At the ωB97M-V/SMD//B3LYP-D4 with no outer waters level, [Sn(HPO4)(OH)2]²⁻ in aqueous solution (trigonal pyramidal, singlet, ligand bound by 1 phosphoryl O, protonated at phosphoryl O; ligand, in any protonation state: phosphate) shows a HOMO energy of -8.666 eV, a LUMO energy (may be a diffuse state) of 1.046 eV, a continuum solvation energy of -879.9 kJ/mol and a dipole moment (about the center of mass) of 18.09 D. At the r2SCAN ΔSCF on r2SCAN+rVV10 geometries level, a surface N atom (bonded to H and Si, and to Hf of the adsorbate; 0.4 Å below the adsorbate-free surface's top heavy atom) beside the adsorbed product of the step N-H* + HfCl4 → N-HfCl3* + HCl on NH2-functionalized α-cristobalite SiO2(101) (4.9 groups/nm²) (coverage = 0.61/nm2) (remark: its lab check passed, but had no case like this; one of several forms of this termination; the surface is metastable, as it has a lower form; the product may have lower forms) shows a core-level N 1s binding energy (from the vacuum level of the adsorbate-free surface, calibrated to one measured line) of 401.43 eV. At the ωB97M-V//ωB97X-D3(BJ) level, gaseous WO(NMe2) (name: (dimethylamido)oxotungsten) (remark: not checked against measurements; a ground state's spin is unsure; spin-contaminated) shows an adiabatic ionization energy of 7.19 eV. At the r2SCAN+rVV10 level, HF adsorbed on fluorinated α-Al2O3(0001), with 15.3 bridging F per nm² (coverage 0.73 per nm², intact) (remark: not checked against measurements) shows an adsorption energy (negative if bound) of -0.16 eV. According to PBE0-D3(BJ)//ωB97X-D3(BJ), the ScCl(SH)⁻ + Cl dissociation channel of electron attachment to an isolated ScCl2(SH) molecule (remark: not checked against measurements) has a thermochemical threshold energy at 0 K of 3.80 eV. According to HSE06 ΔSCF on r2SCAN+rVV10 geometries, a surface Ga atom (bonded to 5 O; 4.3 Å below the adsorbate-free surface's top heavy atom) beside intact adsorbed SiF4 on amorphous InGaZnO4 with 6.9 OH per nm² (coverage 0.86 per nm²) (remark: its lab check passed, but had no case like this; one small patch, and a learned potential made the glass; the surface is metastable, as it has a lower form; a bond of the surface opens) has a core-level Ga 2p3/2 binding-energy shift (relative to the substrate's own line) of 0.25 eV. At the ωB97M-V//r2SCAN+rVV10 level, the reaction Zr* + 4 F* + SiCl4(g) → Zr vacancy + ZrF3Cl(g) + SiFCl3(g) at a top Zr atom (originally bonded to already come out onto the surface, 6.4 Å from its site, and has 6 F) on fluorinated monoclinic ZrO2(-111), with 18.0 F per nm² (in a rebuilt form of the surface, 1.33 nm² cell) (remark: r2SCAN+rVV10 missed its lab check on which materials etch; the surface has many rebuilt forms, and lower ones may exist; the surface is metastable, as it has a lower form) shows an overall reaction energy per atom removed of 2.23 eV. At the ωB97X-D3(BJ) level, the reactant complex of the gas-phase reaction Ru(C2H5)Cp(CO)2 + C6H5OH → Ru(OC6H5)(C2H5)(CO)2 + CpH (singlet; second reactant: a molecular model of a phenolic hydroxyl; surface modeled: an oxidised carbon mask, or a resist) shows a Ru-C distance (bond that the reaction breaks) of 2.25 Å, a Ru-C Mayer bond order (bond that the reaction breaks) of 1.84, a H-O distance (bond that the reaction breaks) of 0.97 Å, a H-O Mayer bond order (bond that the reaction breaks) of 0.95, a Ru-O distance (bond that the reaction forms) of 4.48 Å and a Ru-O Mayer bond order (bond that the reaction forms) of 0.00. At the r2SCAN+rVV10//rev-vdW-DF2 level, ZnO on Mo(110) (remark: the same calculation in rev-vdW-DF2 missed its lab check; some starts fell apart, so it may be short-lived) shows a formation energy (against Zn(s), H2O(g) and H2(g)) of -0.66 eV. According to ωB97M-V//ωB97X-D3(BJ), the gas-phase negative-ion formation process ICl + e⁻ → Cl⁻ + I (remark: not checked against measurements) has a thermochemical threshold energy at 0 K of -1.55 eV. At the DFT (r2SCAN) level, Mo substituting for Cu at the unstable stacking fault for 1/2[1-10] slip on (110) in Cu in Fm-3m (remark: not checked against measurements) shows a segregation energy (on the site nearest the fault plane, negative if bound) of 0.096 eV and a segregation energy (on the lowest site near the fault, negative if bound) of -0.056 eV. According to r2SCAN+rVV10, a surface Ni atom (bonded to 6 Al and 4 Ni, and to 2 C of the adsorbate; 0.1 Å above the adsorbate-free surface's top heavy atom) beside intact adsorbed C2H4 on bare NiAl(110) surface (coverage = 1.08/nm2) has a shortest bond length Ni-Al of 2.49 Å, a longest bond length Ni-Al of 2.59 Å, a shortest bond length Ni-Ni of 2.94 Å, a longest bond length Ni-Ni of 2.99 Å, a shortest bond length Ni-C (to the adsorbate) of 2.07 Å and a longest bond length Ni-C (to the adsorbate) of 2.08 Å. According to rev-vdW-DF2, the band of the antisymmetric N-H stretch of NH2 bonded to Si (one mode per cell) at the reacting site before the step N-MoF5* + NH3 → N-MoF4(NH2)* + HF (earlier: MoF6 binds at N-H and loses F as HF; one surface proton had also moved) on (0001) face of beta-Si3N4 carrying 6.0 NH2 sites and 6.0 NH sites per nm² (cell area 1.5 nm²) has a mean length of the stretching bonds of 1.021 Å. At the RPBE//rev-vdW-DF2 level, the surface reaction Al(N(CH3)2)2(ads) + TiCl4(ads) → Al(N(CH3)2)2Cl(ads) + TiCl3(ads) on Al-terminated γ-TiAl(110) (remark: may include the slab's own magnetism; the program warned about an electronic state; close to its periodic image, so may depend on the cell's size; a lower minimum lies just before the saddle) shows an activation barrier from the separately adsorbed reactants of 0.56 eV. At the DLPNO-CCSD(T)/CBS//B3LYP-D4 plus ωB97M-V/SMD solvation level, the aqueous cleavage of the Al-N bond of [Al(OH)3-NH2]⁻ (a cluster model of AlN in an alkali) by HF with H3O⁺ (pathway with the new ligand coordinating to the metal first, 3 additional explicit waters, preformed etchant complex at 1 mol/L) (remark: this method missed its lab check; includes the metal's uptake of water; the metal may hold too few waters) shows a Gibbs energy of the reactant complex relative to the separated reactants (25 °C) of -132.8 kJ/mol, a Gibbs energy of the first transition state relative to the separated reactants (Al-F forms and 3 H transfers, 25 °C) of -111.9 kJ/mol, a Gibbs energy of the intermediate relative to the separated reactants (with the bond whole and a new group other than water on the metal, 25 °C) of -180.5 kJ/mol, a Gibbs energy of the second transition state relative to the separated reactants (Al-N breaks, 25 °C) of -151.0 kJ/mol and a Gibbs energy of the product complex relative to the separated reactants (25 °C) of -190.0 kJ/mol. According to PBE0-D3(BJ)//ωB97X-D3(BJ), gaseous RuMe3 (name: trimethylruthenium) (remark: not checked against measurements) has a vertical ionization energy of 7.37 eV, an adiabatic ionization energy of 7.27 eV, a vertical electron affinity of 0.66 eV, an adiabatic electron affinity of 0.76 eV and an anion vertical detachment energy of 0.74 eV.